First-principles data

Formula; Space group; Case; Functional; Remark; Result
monoclinic SrEuGa₈; C2/m; -; DFT (r2SCAN); -; "electronic DOS in a window of about ±0.2 eV centered on the Fermi energy 0.281 states/eV per atom; electron spin polarization in an energy window around E_F 37.02 %; maximum spin magnetic moment on a single atom 6.516 μ_B"
B2 RuAl; Pm-3m; -; DFT (LDA); -; "electronic DOS in a window of about ±0.2 eV centered on the Fermi energy 0.753 states/eV per atom; avg. Fermi velocity v_F 5.828 10⁵ m/s"
2H-niobium(IV) sulfide; -; (0001) plane strained biaxially by +1.5%; GFN1-xTB (tight binding); doubtful: it relaxed to a cell whose proportions differ from the given one's by over 8%; "electronic DOS in a window of about ±0.2 eV centered on the Fermi energy 1.474 states/eV per atom; strain energy 3.810 meV atom⁻¹; average in-plane normal stress (+ tensile, − compressive) 2.098 GPa"
trigonal PdAuIn₂; P3̄m1; -; HSE12s; -; "electronic DOS in a window of about ±0.2 eV centered on the Fermi energy 0.365 states/eV per atom; avg. Fermi velocity v_F 10.75 10⁵ m/s"